| Compound | Space group | Case | Method | Result |
|---|---|---|---|---|
| ZrSnO4 | Pmn21 | temperature: 300, grain: 20 | DFT-r2SCAN | maximum directional lattice thermal conductivity at 300 K from the Boltzmann transport equation with r2SCAN 29.16 W/mK; direction-averaged phonon thermal conductivity of the isotopically pure crystal at 300 K from the Boltzmann transport equation with r2SCAN 23.45 W/mK; r2SCAN BTE 4ph share of heat-carrying phonon scattering at T = 300 K 4.0 %; phonon mean free path at 50% cumulative lattice thermal conductivity at 300 K (BTE, r2SCAN) 56.0 nm; lattice thermal conductivity along the a axis at 300 K from the Boltzmann transport equation with r2SCAN 29.16 W/mK; b-axis lattice thermal conductivity at 300 K from the Boltzmann transport equation with r2SCAN 18.88 W/mK |
| AcTa7O19 | P1 | - | DFT-HSE06 | enthalpy of formation -3.0 eV atom⁻¹ |
| Ge2VO6 | P42/mnm | temperature: 300 | Boltzmann equation in r2SCAN+U | mean relative phonon linewidth at 300 K (BTE, r2SCAN+U) 1.08 %; off-diagonal share of the phonon thermal conductivity at 300 K in an r2SCAN+U BTE calculation 2.51 % |
| NaMgCl3 | Pnma | - | DFT-r2SCAN | enthalpy of formation -2.1 eV atom⁻¹ |